When a neutral C vacancy (VC) (site 1 of 4) in GeSi9C4 in No. 8 (42-atom cell) is calculated with r2SCAN, the N(E) within ~0.4 eV of EF is 0.128 states/eV per atom.
When As substituting for Ge in Sr2Ni2SiGe in Pmm2 (1 in 4) is calculated with BLYP, the N(E) within ~0.4 eV of EF is 0.777 states/eV per atom.
We ran PBEsol on Zr substituting for Ti in TiNbB2 in Amm2 (1 in 7) (remark: doubtful: it relaxed to a cell whose proportions differ from the given one's by over 8%) and found that its N(E) within ~0.4 eV of EF is 0.420 states/eV per atom.
We ran LAK on a Sn-on-Sb substitution (SnSb) in In2SbBi in No. 99 (25% Sn) and found that its N(E) within ~0.4 eV of EF is 0.368 states/eV per atom.
When a W-on-Ta substitution (WTa) (site 2 of 2) in NbTa4C5 in No. 12 (1 in 12) is calculated with WC, the N(E) within ~0.4 eV of EF is 0.328 states/eV per atom.
When a neutral Co self-interstitial (Co_i) in NiCo2S4 (nickel cobalt sulfide) in No. 141 (28-atom cell) is calculated with revTPSS, the N(E) within ~0.4 eV of EF is 0.443 states/eV per atom.
When CdGeBi2 in No. 115 is calculated with LDA, the N(E) within ~0.4 eV of EF is 0.471 states/eV per atom.
We ran PBEsol on Au at a substitutional site (AuAg) (site 1 of 2) in Ag (silver) in No. 166 (3.7% Au) and found that its N(E) within ~0.4 eV of EF is 0.260 states/eV per atom.
We ran PBEsol on Zr substituting for W (next to 4 Mo and 4 W) in WMo in Pmmm (12.5% Zr) and found that its N(E) within ~0.4 eV of EF is 0.507 states/eV per atom.
We ran r2SCAN on a Cd-on-Pd substitution (CdPd) in NiPd2RuGe2 in No. 115 (1 in 8) and found that its N(E) within ~0.4 eV of EF is 0.558 states/eV per atom.
We ran r2SCAN+rVV10 on Mn substituting for Ru in LaRu4P12 in Im-3 (1 in 8) and found that its N(E) within ~0.4 eV of EF is 0.138 states/eV per atom, its spin polarisation of the electronic states near the Fermi level is -25.26 %, its total spin magnetic moment of the cell is 2.313 μB and its max. atomic spin moment ms is 2.394 μB.
We ran r2SCAN on hexagonal AlPdY and found that its N(E) within ~0.4 eV of EF is 0.636 states/eV per atom.
When an As-on-Sb substitution (AsSb) in La5Sb3 in No. 193 (1 in 12) is calculated with PBE, the N(E) within ~0.4 eV of EF is 1.033 states/eV per atom.
We ran r2SCAN on Ag substituting for Au (site 2 of 3) in Au3Cu3Sn5Bi in P3m1 (11.1% Ag) and found that its N(E) within ~0.4 eV of EF is 0.351 states/eV per atom.
We ran PBE on NbTaCN in No. 25 and found that its N(E) within ~0.4 eV of EF is 0.529 states/eV per atom, its Hill shear modulus is 184.1 GPa, its E_Hill is 458.9 GPa and its polycrystalline Poisson's ratio ν (Hill average) is 0.246.
When a Br-on-O substitution (BrO) (site 3 of 4) in MoRe2O9 in No. 65 (1 in 18) is calculated with PBE, the N(E) within ~0.4 eV of EF is 0.382 states/eV per atom.